rhenium (space group P63/mmc), Ta diffusion via vacancies, substituting for Re, as a complex with a vacant Re site
functional: optB86b-vdW on r2SCAN geometries
remark: not checked against measurements
in-plane migration barrier, (001) plane: 1.72 eV
upper bound on the barrier to 3D long-range migration, Em: 1.82 eV
highest saddle-point energy for solute jumps, relative to the most stable solute–vacancy pair: 0.57 eV
solute–vacancy binding enthalpy at 0 K (positive when the pair is bound): 0.26 eV

interstitial O in amorphous Ga-Zn oxide (Ga:Zn = 1:2), at a site where it rests at charge 0 as a peroxide ion, with O bonded to Ga at 1.89 Å, Zn at 1.98 Å, and O bonded to Zn at 1.96 Å, Zn at 1.98 Å, Fermi level at the conduction band minimum, against ½O2
functional: r2SCAN meta-GGA
remark: a learned potential made the glass; not checked against measurements, and a related check on crystals missed; one site in one model
defect formation energy E^f[X^q] for q = 0: 0.60 eV
defect formation energy E^f[X^q] for q = -2: -1.69 eV

gas-phase ion-pair formation e⁻ + SiMe3(OH) → SiMe2(OH)⁺ + CH3⁻ + e⁻
functional: r2SCAN-D4//ωB97X-D3(BJ)
remark: not checked against measurements
minimum energy thermochemically required for the reaction at 0 K: 10.05 eV

amorphous In-Ga-Zn oxide (In:Ga:Zn = 3:2:1), In atom (bonded to 5 O; to 6 O without the defect; 2.85 Å from the defect) at interstitial H (charge +1; as a hydroxyl; nearest metals Zn at 2.4 Å, Ga at 2.5 Å, In at 2.6 Å, In at 2.9 Å and Ga at 3.0 Å)
functional: HSE06 on r2SCAN geometries
remark: such values missed their lab check, which had only other elements; a learned potential made the glass
QCC C_Q for In-115: 200 MHz

free pair of neutral sodium and vanadium atoms, lowest state identified, negative values mean the vanadium end is negative
functional: scalar-relativistic r2SCAN
dipole at 1 Å internuclear separation: -1.25 D
dipole at 1.1 Å internuclear separation: -1.09 D
dipole at 1.2 Å internuclear separation: -0.70 D
dipole at 1.3 Å internuclear separation: -0.48 D
dipole at 1.4 Å internuclear separation: -0.41 D
dipole at 1.5 Å internuclear separation: -0.44 D

cubic aluminum monophosphide, Sb substitutional on P, atoms exchanged with reservoirs of the pure elements
functional: r2SCAN with HSE06 band edges
remark: not checked against measurements
ΔHf (EF = E_VBM + Eg/2): 1.60 eV
q minimizing the formation energy E_f(q) at EF = Eg/2 above the VBM: 0.00 e

amorphous Al2O3 with 7.2×10¹⁴ OH/cm², H2O adsorbed on a full inhibitor layer of butylphosphonic acid (bound by BuPO3H2 + OH* → PC4H10O3* + H2O; 5.4 per nm²), 1.11 nm² supercell, gas pressure 10 Pa
functional: transition-state theory on ωB97M-V//r2SCAN+rVV10
remark: r2SCAN+rVV10 missed its lab check on layers' densities and losses; one patch of a glass that a learned potential made; the reference surface relaxed to a lower form; the slab has a lower form
log10 of the fractional coverage of physisorbed or chemisorbed intact molecules in equilibrium with the gas at 250 °C, not counting reactions: -7.3

gaseous CH3CH2CH2CH
functional: ωB97M-V//ωB97X-D3(BJ)
remark: not checked against measurements; a ground state's spin is unsure
adiabatic electron affinity: 0.58 eV

a C dangling bond (backed by three Si) near the interface of SiO2 on 4H-SiC(1-100), 0.4 Å into the 4H-SiC from interface 1
functional: HSE06 hybrid DFT
remark: one site in one model
total spin moment in charge state +1: 0.00 Bohr magnetons
shortest interatomic distance from the C atom to a bonded neighbour, Si, charge state +1: 1.839 Å
IAO-based partial atomic charge on C at total charge +1: -0.58 e

gas-phase abstraction pathway from NbI5 + CH3 to NbI4 + CH3I
functional: transition-state theory with Eckart tunneling on PW6B95-D3(BJ)//ωB97X-D3(BJ)
remark: not checked against measurements; overstated, as the saddle lies below the reactants
decadic logarithm of the reaction rate constant in cm³ per molecule per second at 100 °C in the high-pressure limit: -11.2
decadic logarithm of the reaction rate constant in cm³ per molecule per second at 200 °C in the high-pressure limit: -11.3
decadic logarithm of the reaction rate constant in cm³ per molecule per second at 300 °C in the high-pressure limit: -11.4
decadic logarithm of the reaction rate constant in cm³ per molecule per second at 400 °C in the high-pressure limit: -11.4

the gas-phase ion-pair formation e⁻ + BMe2(NMe2) → BMe(NMe2)⁺ + CH3⁻ + e⁻
functional: ωB97M-V//ωB97X-D3(BJ)
remark: not checked against measurements
minimum energy thermochemically required for the reaction at 0 K: 9.89 eV

nickel monoaluminide (space group Pm-3m), Si substitutional on Ni
functional: PBEsol + defect scattering theory
remark: not checked against measurements
residual resistivity increase per at.% of defects, dilute limit: 4.39 μΩ cm per at.%

(001) SnF4 surface, reaction Sn(py)2* + 4 F* → Sn vacancy + SnF4(py)2(g) (py = pyridine) at a top Sn atom (originally bonded to 6 F), 1.65 nm² slab cell
functional: ωB97M-V//r2SCAN+rVV10
remark: not checked against measurements; a state may be metastable
energy cost of releasing the etch product from the surface into the gas phase: 4.31 eV

amorphous InGaZnO_x (In/Ga/Zn molar ratio 1/2/1), O atom (bonded to 1 In, 1 Ga and 2 Zn; 3.17 Å from the defect) at an O vacancy holding one H (charge +1; as H on metal; the missing O was bonded to 1 In, 2 Ga and 1 Zn; nearest metals Zn at 1.9 Å, In at 2.0 Å, Ga at 2.4 Å, Ga at 2.9 Å and Ga at 3.2 Å)
functional: LAK on r2SCAN geometries
remark: such values missed their lab check; a learned potential made the glass; includes a lasting rearrangement of the glass
¹⁷O quadrupole coupling constant (C_Q): 2.26 MHz

amorphous SiO2 with 4.1 OH per nm², reaction O-[C4H12NSi]* + Hf(OiPr)4 → O-Hf(OiPr)3* + [C4H12NSi]OiPr (Hf(OiPr)4 = tetraisopropoxohafnium) at a full inhibitor layer of bis(dimethylamino)dimethylsilane (bound by SiMe2(NMe2)2 + H* → SiC4H12N* + C2H7N; 2.1 per nm²), 1.45 nm² cell, gas at 10 Pa
functional: transition-state theory on r2SCAN+rVV10
remark: not checked against measurements; an unconfirmed saddle; one patch of a glass that a learned potential made; the slab has a lower form; with estimated vibrations
log10 of the net rate per site in s⁻¹ at 150 °C, for this reaction in the absence of competing ones: -12.8
log10 of the net rate per site in s⁻¹ at 250 °C, for this reaction in the absence of competing ones: -11.3
log10 of the net rate per site in s⁻¹ at 350 °C, for this reaction in the absence of competing ones: -10.3

the transition state of the gas-phase protolysis SiH3N(CH3)2 + HCl → SiH3Cl + HN(CH3)2, singlet path
functional: ωB97X-D3(BJ)
imaginary frequency magnitude: 42 cm^-1
net Hirshfeld charge on the first reactant moiety: 0.41 e

polar orthorhombic HfO2 (space group 29) with cation-site Al at 18.8% and compensating O vacancies on 4.69% of the O sublattice, unstressed, one Hf26Al6O61 special quasi-random structure, single-domain, long axis labelled 1, positive 3 along the polarization relative to the fluorite parent phase
functional: GGA-PBEsol
remark: not checked against measurements; the polar phase is strongly distorted; uncertain, as one strain is very soft
d33: -15.2 pm/V
d31: -7.8 pm/V
d32: 1.2 pm/V
d15: -13.3 pm/V
d24: 11.6 pm/V

clean monoclinic HfO2(001) slab, C atom (bonded to H and 2 C; one of 5 alike) of intact adsorbed aniline, adsorption density 0.95 nm⁻²
functional: PBEsol ΔSCF on r2SCAN+rVV10 geometries
remark: not checked against measurements; the surface is metastable, as it has a lower form
core-level C 1s binding-energy shift (relative to C bonded to H and 2 C in gaseous aniline, 1.39 and 1.39 Å from its heavy neighbours): 0.19 eV

4H-SiC (space group P63mc), Ni on C's site, 4H polytype, quasi-cubic (k) C site, charge +2, Ni relaxed off the site, like an interstitial beside a vacancy, no free-carrier scattering, averaged over directions
functional: HSE06 (partly with r2SCAN force constants) + T-matrix and Boltzmann transport
remark: the same calculation in r2SCAN missed its lab check on dopants that give free carriers; the defect's scattering is probably a little low; from a small supercell, whose images affect the defect strongly
lattice contribution to the thermal conductivity at room temperature with 1 × 10¹⁷ defects per cm³: 467 W m-1 K-1
κL at room temperature with 1 × 10¹⁸ defects/cm³: 436 W m-1 K-1
κL at room temperature with 1 × 10¹⁹ defects/cm³: 312 W m-1 K-1
lattice thermal conductivity κL (300 K, 1e20 defects/cm³): 142 W m-1 K-1

aqueous-phase hydrolysis of the Si-N linkage by water in the Si(NH2)3-N(CH3)SiH3 cluster representing SiCN, extra explicit H2O: 3, medium: pure water, mechanism: associative
functional: ωB97M-V/SMD//B3LYP-D4
remark: this method missed its lab check
relative free energy ΔG of the adduct INT3 at 25 °C with the separated reactants as reference: 56.9 kJ/mol
ΔG(TS4) vs. separated reactants (Si–N cleavage, 25 °C): 67.8 kJ/mol
ΔG(separated reactants → product complex) at 25 °C: -47.7 kJ/mol

InGaZnO4 with an amorphous structure, O atom (neighbours Ga at 1.84 Å (which has 4 O), Ga at 1.97 Å (5 O), In at 2.28 Å (5 O), In at 2.45 Å (6 O); 2.19 Å from the defect) at an O vacancy (charge +1; the missing O was bonded to 1 In, 1 Ga and 1 Zn; nearest metals In at 1.9 Å, Zn at 2.1 Å, Ga at 2.3 Å, In at 3.0 Å and In at 3.4 Å)
functional: LAK on r2SCAN geometries
remark: not checked against measurements; a learned potential made the glass; it may ionize in a larger cell; this form is never the stable one in HSE06
¹⁷O isotropic hyperfine coupling constant: -115 MHz
smallest-magnitude ¹⁷O A-tensor principal component: -102 MHz
¹⁷O HFC tensor principal value of intermediate magnitude: -103 MHz
¹⁷O hyperfine tensor eigenvalue of greatest magnitude: -140 MHz

amorphous In-Ga-Zn oxide (In:Ga:Zn = 2:3:1), O atom (bonded to 1 In, 1 Ga and 1 Zn; 3.28 Å from the defect) at an O vacancy holding one H (charge -1; as H on metal; the missing O was bonded to 1 In, 2 Ga and 1 Zn; nearest metals Zn at 1.5 Å, Ga at 1.8 Å, Ga at 2.1 Å, Zn at 2.6 Å and In at 3.6 Å)
functional: LAK on r2SCAN geometries
remark: such values missed their lab check; a learned potential made the glass; metals trap two of the electrons, and in HSE06 such forms are almost never as stable as charge +1
¹⁷O quadrupole coupling constant (C_Q): 5.24 MHz

aqueous [Ni(C8H4O4)(H2O)5], octahedral, triplet, ligand bound by 1 carboxyl O; ligand, in any protonation state: phthalate
functional: B3LYP-D4/C-PCM with no outer waters
O–H distance for the bond involving the most positive hydrogen atom: 0.971 Å
zero-point energy correction: 609.2 kJ/mol
Ni coordination number: 6

Ga single atom + V_S(top) in free-standing 1H-TaS2 monolayer
functional: r2SCAN+rVV10 on rev-vdW-DF2 geometries
remark: not checked against measurements; noisy, as this method makes the sheet falsely magnetic
top-to-bottom penetration barrier (Eb) from the as-landed adsorbed state: 3.30 eV
penetration barrier from below, relative to the landing site: 3.55 eV